crystal & space group & theory & volume [Å³ per atom] \\
\hline
Bi$_{2}$TeF$_{4}$ & Cm, monoclinic & r²SCAN+D4 & 19.1 \\
W$_{3}$B$_{2}$C$_{2}$ & P$\bar{6}$m2, hexagonal & r2SCAN & 9.7 \\
RaBON & R-3c & r²SCAN+D4 & 16.1 \\
Ni$_{5}$Ta$_{4}$O$_{15}$ & R$\bar{3}$, rhombohedral & r2SCAN & 11.0 \\